Co₃Ge₂Se₂ (R3̄m), -1.2% uniaxial strain along [0001]
functional: PET-OMat-S (machine-learned potential)
energy relative to the unstrained structure: 0.773 meV atom⁻¹
applied uniaxial stress (σ > 0 for tension): -1.448 GPa

BaSrTi₂O₆ (Cm), +1.5% biaxial strain in the (001) plane
functional: rigid-ion Morse (force field)
remark: doubtful
energy relative to the unstrained structure: 3.968 meV atom⁻¹
mean in-plane stress σ_∥ (positive = tensile): 3.276 GPa

ordered Ta₀.₅Nb₀.₅N (P3̄m1), +2.4% biaxial strain in the (0001) plane, other dimensions held
functional: PET-OMAD-S (machine-learned potential)
energy relative to the unstrained structure: 25.29 meV atom⁻¹
mean in-plane stress σ_∥ (positive = tensile): 15.32 GPa

Ba₂Zr₂Ti₃O₁₂ (R3̄), +4.5% uniaxial strain along [11-20], other dimensions held
functional: DFT-PBEsol
energy relative to the unstrained structure: 18.37 meV atom⁻¹
applied uniaxial stress (σ > 0 for tension): 10.02 GPa

ordered Hf₀.₂₅Ti₀.₇₅O₂ (P2/m), -1.5% biaxial strain in the (001) plane
functional: SevenNet-0 (machine-learned potential)
energy relative to the unstrained structure: 4.387 meV atom⁻¹
mean in-plane stress σ_∥ (positive = tensile): -4.188 GPa

ordered In₀.₅Ga₀.₅P (P3m1), -1.6% biaxial strain in the (0001) plane
functional: PET-OMat-S (machine-learned potential)
energy relative to the unstrained structure: 5.710 meV atom⁻¹
mean in-plane stress σ_∥ (positive = tensile): -2.446 GPa

ScAlO₃ (C2/m), -1.5% biaxial strain in the (001) plane
functional: rigid-ion Morse (force field)
energy relative to the unstrained structure: 5.541 meV atom⁻¹
mean in-plane stress σ_∥ (positive = tensile): -5.866 GPa

δ-TiN, +1.5% uniaxial strain along [110]
functional: PET-OMAD-S (machine-learned potential)
energy relative to the unstrained structure: 2.436 meV atom⁻¹
applied uniaxial stress (σ > 0 for tension): 5.601 GPa

SnSi₃CGe₃ (Cm), -0.75% uniaxial strain along [010]
functional: GFN1-xTB (tight binding)
energy relative to the unstrained structure: 0.223 meV atom⁻¹
applied uniaxial stress (σ > 0 for tension): -0.321 GPa

Ta₃Nb₄VN₈ (Cm), -2.4% biaxial strain in the (001) plane
functional: SevenNet-l3i5 (machine-learned potential)
energy relative to the unstrained structure: 25.06 meV atom⁻¹
mean in-plane stress σ_∥ (positive = tensile): -15.88 GPa

Sc₃TiN₄ (Pm3̄m), +1% uniaxial strain along [111]
functional: DFT-r2SCAN
energy relative to the unstrained structure: 1.484 meV atom⁻¹
applied uniaxial stress (σ > 0 for tension): 4.399 GPa

NbMo (Cmmm), -1% biaxial strain in the (001) plane
functional: MACE-MPA-0 (machine-learned potential)
energy relative to the unstrained structure: 3.516 meV atom⁻¹
mean in-plane stress σ_∥ (positive = tensile): -3.424 GPa

GeHf₂O₆ (C222), +0.5% biaxial strain in the (100) plane
functional: PET-OMat-S (machine-learned potential)
energy relative to the unstrained structure: 0.242 meV atom⁻¹
mean in-plane stress σ_∥ (positive = tensile): 0.367 GPa

CdF₂, 2D slab, +1% biaxial strain in its plane
functional: PW91
energy relative to the unstrained structure: 1.563 meV atom⁻¹
mean in-plane stress (σ_xx + σ_yy)/2 (negative in compression): 0.648 N/m

TaNbO5 (Pm), -0.75% biaxial strain in the (001) plane
functional: MACE-MPA-0 (machine-learned potential)
remark: doubtful
energy relative to the unstrained structure: 2.206 meV atom⁻¹
mean in-plane stress σ_∥ (positive = tensile): -3.324 GPa

YInGa2O6 (R3), +3% biaxial strain in the (10-10) plane, other dimensions held
functional: DFT-PBE
energy relative to the unstrained structure: 20.82 meV atom⁻¹
mean in-plane stress σ_∥ (positive = tensile): 8.874 GPa